DFT results

CdPtNiPb (F-43m) / SevenNet-0 (machine-learned potential) (remark: without LO-TO splitting) / highest zone-center phonon: 116 cm⁻¹
In2NbO8Ta (P2), -1.5% biaxial strain in the (010) plane / DFT-PBEsol (remark: without LO-TO splitting) / highest zone-center phonon: 809 cm⁻¹
Hf4N (Pm-3m) / DFT-r2SCAN (remark: without LO-TO splitting) / highest zone-center phonon: 482 cm⁻¹
HRbS (Cmcm), +1% biaxial strain in the (001) plane / r2SCAN+D3(BJ) (remark: without LO-TO splitting) / highest zone-center phonon: 2638 cm⁻¹
GaTe2Tl (P3m1) / rVV10 (remark: without LO-TO splitting) / highest zone-center phonon: 205 cm⁻¹
Ag4Ru (R-3m) / DFT-PBEsol (remark: without LO-TO splitting) / highest zone-center phonon: 204 cm⁻¹
CuAu-I Ga0.5Al0.5As / DFT-r2SCAN (remark: without LO-TO splitting) / highest zone-center phonon: 375 cm⁻¹
Sc2TeSe (P63/mmc) / DFT-PBEsol (remark: without LO-TO splitting) / highest zone-center phonon: 266 cm⁻¹